Calculated properties

Crystal; System; Theory; Remark; IR intensity per cell with the field normal to the surface [km/mol]
α-cristobalite SiO2(101) with 4.9 single silanols per nm²; band of the Mo-O stretch of O bonded to Mo (one mode per cell) at the reacting site before the step O-MoOCl3* + H2S → O-MoOCl2(SH)* + HCl (earlier: MoOCl4 binds at O-H and loses Cl as HCl), 1.6 nm² cell; GGA-PBEsol; not checked against measurements; 10